DFT results

Within r²SCAN, Cl interstitial at the Si(001)/SiO₂ interface, dimer-containing model (1.69×10¹⁴ per cm²) (remark: a lone dopant may differ; an idealized interface; this method failed its lab check) is found to have an energy of segregation from the silicon interior to the interface of -2.91 eV and an upward shift of the SiO₂ band edges relative to silicon caused by the dopant of -0.18 eV.
tetragonal PdSe(001)/tetragonal MgSiAs₂(001) was studied in r2SCAN+rVV10, where its W_sep equals 1.49 J/m2, its smallest cross-interface atomic separation equals 2.30 Å and its interfacial dipole shift equals 0.25 eV.
trigonal SiO₂(10-10)/cubic RuAl(110) was studied in r2SCAN+rVV10 (remark: an idealized interface; this method failed its lab check), where its ion-relaxed inverse interfacial capacitance Ci⁻¹ equals -3.0 m²/F and its extra SiO₂-equivalent thickness with electronic and lattice screening equals -1.0 Å.
Within r2SCAN+rVV10, rhombohedral HgIn(10-14)/orthorhombic MoGe₂(001) is found to have a W_sep of 2.05 J/m2, a smallest cross-interface atomic separation of 2.78 Å and a Φ(HgIn) − Φ(MoGe₂) of -0.01 eV.
Within r²SCAN, ZrB12 on 6H-SiC(000-1) is found to have a γ_int of 1.38 J/m2.
cubic Laves phase YRh₂(100)/monoclinic HfZrO₄(001) [ferroelectric hafnia (100)] was studied in r2SCAN+rVV10, where its smallest cross-interface atomic separation equals 2.19 Å and its interfacial dipole shift equals -0.79 eV.
Within r²SCAN, the YZn₁₂/Ge(111) contact is found to have a γ_int of 0.66 J/m2.
Within r2SCAN with HSE06 band edges, the Cr₃Ga/InAs(110) contact (remark: this method failed its lab check) is found to have a ΦBn of -0.36 eV and a ΦBp of 0.61 eV.
ZrPt3 on β-Ga2O3(100) was studied in r2SCAN with HSE06 band edges (remark: this method failed its lab check), where its ΦBn equals 0.14 eV and its ΦBp equals 4.04 eV.
I-42d CuGaSe2(110) on F-43m BP(110) was studied in r2SCAN+rVV10 with HSE06 band edges, where its hole barrier from CuGaSe₂ into BP equals -0.18 eV and its electron barrier from BP into CuGaSe₂ equals -0.76 eV.
amorphous Ti0.9Ga0.1O1.95 on 4H-SiC was studied in r2SCAN with hybrid band edges (remark: a learned potential made the glass), where its hole barrier from 4H-SiC into Ti₀.₉Ga₀.₁O₁.₉₅ equals 1.964 eV.
tetragonal AlInP₂(001) [zincblende (100)] covered by cubic KMgF₃(100) was studied in r2SCAN+rVV10 with HSE06 band edges, where its hole barrier from KMgF₃ into AlInP₂ equals -4.14 eV and its electron barrier from AlInP₂ into KMgF₃ equals 3.47 eV.
Within r²SCAN, crystalline IrRh on top of amorphous ZrO₂, with 4.5 interfacial O atoms per nm² (remark: a learned potential made the glass) is found to have a metal work function after separation from the dielectric of 6.069 eV and a work of separation W_sep without relaxation of 1.760 J/m2.
hexagonal La(0001) on top of orthorhombic FeP₂(001) was studied in r2SCAN+rVV10 with HSE06 band edges (remark: this method failed a lab check: a barrier's change between two metals on one substrate), where its ΦBn equals 0.82 eV and its ΦBp equals 0.79 eV.
Within r2SCAN+rVV10 with HSE06 band edges, tetragonal MoSi₂(101) on top of rhombohedral Ba₃W₂O₉(11-20) (remark: this method failed a lab check: a barrier's change between two metals on one substrate) is found to have a ΦBn of 1.54 eV and a ΦBp of 3.38 eV.
B1 NdTe(100)/cubic Cu₃VS₄(110) was studied in r2SCAN+rVV10 (remark: this method failed a lab check: work of separation), where its W_sep equals 1.05 J/m2.
amorphous Ho0.7Mg0.3O1.35 on Si3Ge was studied in r²SCAN (remark: a learned potential made the glass; this method failed its lab check), where its dielectric film density equals 7.188 g/cc and its electronic dielectric constant of the gate insulator equals 3.555.
the CoAl(110)/ZrO2-terminated BaZrO₃(001) interface was studied in r2SCAN+rVV10 (remark: this method failed a lab check: a work of adhesion's change between two substrates), where its W_sep equals 1.24 J/m2, its work of adhesion (capped at twice the metal surface energy) equals 1.24 J/m2 and its contact angle equals 122 degrees.
Within r2SCAN+rVV10, HfO₂(010) (Pbca)/rhombohedral NaN₃(01-12) is found to have a W_sep of 1.02 J/m2, a smallest cross-interface atomic separation of 2.18 Å and an interfacial dipole shift of 2.02 eV.
Within r2SCAN+rVV10, Fm-3m MgS(100) on I41/a BaWO4(001) is found to have a W_sep of 0.60 J/m2, a smallest cross-interface atomic separation of 2.06 Å and an interfacial dipole shift of 0.84 eV.
Within r2SCAN with HSE06 band edges, the CaSi/c-BN(110) contact (remark: this method failed its lab check) is found to have a ΦBn of 1.78 eV and a ΦBp of 4.00 eV.
Within r2SCAN with HSE06 band edges, Zr5Si3 on ZnO(10-10) (remark: this method failed its lab check) is found to have a ΦBn of -0.59 eV and a ΦBp of 3.09 eV.
monoclinic ZrS₃(001) covered by monoclinic ScAl₃N₄(010) [wurtzite (11-20)] was studied in r2SCAN+rVV10 with HSE06 band edges, where its hole barrier from ScAl₃N₄ into ZrS₃ equals 0.66 eV and its electron barrier from ZrS₃ into ScAl₃N₄ equals 3.74 eV.
Within r2SCAN+rVV10, tetragonal TiGa₃(001)/trigonal Sm₂O₂S(01-11) (remark: this method failed a lab check: work of separation) is found to have a W_sep of 1.65 J/m2.
the YZn₃/4H-SiC(0001) contact was studied in r2SCAN with HSE06 band edges (remark: this method failed its lab check), where its ΦBn equals 1.17 eV and its ΦBp equals 1.97 eV.
Within HSE06, In segregated at the SiO₂/Si(111) interface on the Si site, graded interface model (1.95×10¹⁴ per cm²) (remark: energies inside the insulator are largely the cost of charging the slab; an idealized interface; this method failed its lab check) is found to have an energy with respect to the main interfacial site when replacing Si in the silicon interior of 0.08 eV and a site energy when replacing a host atom in the third silicon atomic layer, with the main interface site taken as zero of 0.00 eV.
the VGe₂/Si(110) contact was studied in r2SCAN with HSE06 band edges, where its ΦBn equals 0.33 eV and its ΦBp equals 0.79 eV.
Within r2SCAN+rVV10, F-43m GaP(110) on Fd-3m Ge(110), fit 3 is found to have a W_sep of 1.68 J/m2, a min. cross-interface atomic distance of 2.39 Å and a potential step due to the interface dipole of 0.19 eV.
Within r2SCAN+rVV10, cubic CdS(110)/cubic CuBr(110) is found to have a W_sep of 0.83 J/m2, a min. cross-interface atomic distance of 2.18 Å and a potential step due to the interface dipole of -0.16 eV.
D8m W₅Si₃(110)/H-phase Ti₂AlN(0001) was studied in r2SCAN+rVV10, where its W_sep equals 5.38 J/m2, its smallest cross-interface atomic separation equals 2.56 Å and its Φ(W₅Si₃) − Φ(Ti₂AlN) equals -0.14 eV.
P4/mmm TaRu(101) on R-3m GeSb2Te4(0001) was studied in r2SCAN+rVV10 (remark: this method failed a lab check: work of separation), where its W_sep equals 2.00 J/m2.
crystalline IrRu on top of amorphous Al₂O₃ was studied in r²SCAN (remark: a learned potential made the glass), where its metal work function after separation from the dielectric equals 5.312 eV and its work of separation W_sep without relaxation equals 1.388 J/m2.